## Heusler Co2MnSi [#225], neutral cobalt vacancy
r2SCAN with the RPA's correction results
formation energy of a neutral Co vacancy including the random phase approximation correction: 1.03 eV